Calculated properties

- an As dangling bond (backed by two Ga and one As) near the interface of Al2O3 on As-terminated GaAs(001), 1.2 Å into the GaAs from interface 1, the upper As-terminated (001) face of GaAs against Al2O3, total charge +1, reaction: As-H + H in a bond of the channel → bare As + H2: hybrid DFT (HSE06) (remark: one path at one site in one model; the bonds that change differ from those named; an end point may not be fully relaxed; not checked against measurements) initial state energy (EIS) with respect to the isolated neutral DB, gaseous H2 and a hole at the GaAs valence band edge -0.56 eV, product-state energy referenced to the neutral dangling bond alone, gaseous H2 and a hole at the valence band edge of GaAs 0.93 eV